Calculated properties

DFT-LDA predicts that monolayer AlInS$_{2}$Se in the α-In$_{2}$Se$_{3}$ structure (bottom to top: S-Al-Se-In-S) (relative to the polar form with its fourfold metal at the bottom, AbCaB form (both metals sixfold, middle anion centred), own relaxed lattice) (remark: not checked against measurements) has an energy relative to the polar phase of -99.03 meV per 5-atom cell.
GGA-PBEsol predicts that an α-In$_{2}$Se$_{3}$-type monolayer of AlGaTe$_{3}$ (Te-Al-Te-Ga-Te from the bottom) (polar form: fourfold metal down, structure: reversed, fourfold metal up, lattice of the polar form) (remark: not checked against measurements; the gap closes away from the polar form, so it's sensitive to the k-mesh; the polar form is unstable) has an energy relative to the polar phase of -402.60 meV per 5-atom cell.
GGA-PBEsol gives 1L In$_{2}$Se$_{2}$Te (α-In$_{2}$Se$_{3}$ prototype, bottom→top Se-In-Te-In-Se) (in a form with sixfold metals and the middle anion off-centre, on its own relaxed lattice) (remark: not checked against measurements; rough, as the gap is nearly or fully closed; the gap closes away from the polar form, so it's sensitive to the k-mesh) an energy relative to the polar phase of -96.36 meV per 5-atom cell.
DFT-LDA gives 1L Al$_{2}$SSe$_{2}$ (α-In$_{2}$Se$_{3}$ prototype, bottom→top Se-Al-S-Al-Se) (six-coordinated metals, centred central anion, AbCaB sequence, ferroelectric-phase cell) (remark: not checked against measurements) an energy relative to the polar phase of 272.79 meV per 5-atom cell.